Calculated properties

According to DFT-r2SCAN, Sc3TaO7 (C2221) has a hydrostatic bulk modulus of 160 GPa.
At the r²SCAN+rVV10 level, ZnGaAlTe2Se2 (P1, triclinic) shows an electron mass (at 15° from [1−11]) of 0.34 m_e, an electron mass (at 13° from a) of 0.55 m_e and an electron mass (at 19° from [011]) of 0.70 m_e.
At the r²SCAN+rVV10 level, ordered Cs0.5Rb0.375Na0.125H (R-3m, rhombohedral) shows a volume of 26.9 Å³ per atom.
At the DFT-r2SCAN level, TiNi5P (P4/mmm, tetragonal) shows an interband ε2 (0.5 eV) of 26, an interband ε2 (0.75 eV) of 38, an interband ε2 (1 eV) of 38, an interband ε2 (1.25 eV) of 42, an interband ε2 (1.5 eV) of 34 and an interband ε2 (2 eV) of 32.